Q: What does PBE give for Nb2MoN3 (space group P-3m1)?
A: The density of states within about 0.2 eV of the Fermi energy is 0.546 states/eV per atom.

Task: estimate the PBE result for HfNbC2 (space group P4/mmm) (+1.6% biaxial strain in the (100) plane).
Answer: density of states within about 0.2 eV of the Fermi energy 0.315 states/eV per atom, mean Fermi velocity ⟨v_F⟩ 6.820 10⁵ m/s, E_strained − E_unstrained 10.81 meV atom⁻¹ and average in-plane normal stress (+ tensile, − compressive) 8.948 GPa

Q: What does LDA give for Al2NP (space group P-3m1)?
A: The density of states within about 0.2 eV of the Fermi energy is 0.298 states/eV per atom and the mean Fermi velocity ⟨v_F⟩ is 9.894 10⁵ m/s.

Task: estimate the PBE result for MnFe2Co2 (space group Fmmm).
Answer: density of states within about 0.2 eV of the Fermi energy 1.199 states/eV per atom, spin polarization near E_F 8.41 % and largest local magnetic moment (spin contribution) 2.412 Bohr magnetons

Q: What does PBEsol give for V2N (space group P-3m1)?
A: The density of states within about 0.2 eV of the Fermi energy is 0.540 states/eV per atom and the mean Fermi velocity ⟨v_F⟩ is 4.108 10⁵ m/s.

Task: estimate the rev-vdW-DF2 result for SnZnO2 (space group P-6m2).
Answer: density of states within about 0.2 eV of the Fermi energy 0.155 states/eV per atom

Task: estimate the PBEsol result for Al4Pt3Ir (space group Pm).
Answer: density of states within about 0.2 eV of the Fermi energy 0.327 states/eV per atom

Q: What does r²SCAN give for Si3C (space group P-4m2) (+3.6% biaxial strain in the (001) plane)?
A: The density of states within about 0.2 eV of the Fermi energy is 0.050 states/eV per atom, the E_strained − E_unstrained is 28.11 meV atom⁻¹ and the average in-plane normal stress (+ tensile, − compressive) is 8.237 GPa.

Q: What does LDA give for Ga3N2As (space group P3m1) (-1% (0001) biaxial strain)?
A: The density of states within about 0.2 eV of the Fermi energy is 0.124 states/eV per atom.

Task: estimate the revPBE result for CoMnS (space group F-43m).
Answer: density of states within about 0.2 eV of the Fermi energy 0.644 states/eV per atom, mean Fermi velocity ⟨v_F⟩ 2.413 10⁵ m/s, spin polarization near E_F 99.80 % and largest local magnetic moment (spin contribution) 3.225 Bohr magnetons

Q: What does LAK give for Pb2BiNbO6 (space group P4/mmm)?
A: The density of states within about 0.2 eV of the Fermi energy is 0.176 states/eV per atom.

Task: estimate the PBE result for Sn2CuAg5 (space group Pmm2) (uniaxial ε_[100] = +2.4%, ε_⊥ = 0).
Answer: density of states within about 0.2 eV of the Fermi energy 0.284 states/eV per atom, E_strained − E_unstrained 3.571 meV atom⁻¹ and σ (uniaxial, tension positive) 2.549 GPa

Task: estimate the PW91 result for Ni2IrTiSi4 (space group Pm).
Answer: density of states within about 0.2 eV of the Fermi energy 0.318 states/eV per atom

Task: estimate the SCAN result for Zr (space group Fm-3m).
Answer: density of states within about 0.2 eV of the Fermi energy 1.438 states/eV per atom and mean Fermi velocity ⟨v_F⟩ 4.947 10⁵ m/s

Q: What does LDA give for rutile VO2?
A: The density of states within about 0.2 eV of the Fermi energy is 0.669 states/eV per atom, the spin polarization near E_F is 44.41 % and the largest local magnetic moment (spin contribution) is 0.845 Bohr magnetons.

Task: estimate the PW91 result for AuBiSeTe (space group R3m) (remark: doubtful).
Answer: density of states within about 0.2 eV of the Fermi energy 0.033 states/eV per atom